Calculated properties

| Crystal | Space group | experiment | Method | Result |
|---|---|---|---|---|
| calcium lanthanum sulfide (CaLa2S4) | I-42d, No. 122 | CaLa2S4 (I-43d): density = 4.61 g/cm³ | r²SCAN | mass density 4.49 g/cm^3; energy relative to competing phases 14 meV per atom; cohesive energy (E_coh) 5.60 eV/atom |
| NiAs-type barium oxide | - | BaO (NaCl type, Fm-3m): formation enthalpy = -553.5 kJ/mol (298 K) | r²SCAN | enthalpy of formation -2.74 eV/atom |
| CaCeV2O8 | I-4m2, No. 119 | - | r2SCAN+rVV10 | enthalpy of formation -3.12 eV/atom |
| Sr2OBr2 | Ibam, No. 72 | - | r2SCAN+rVV10, averaged at 300 K | average hole effective mass 4.35 mₑ |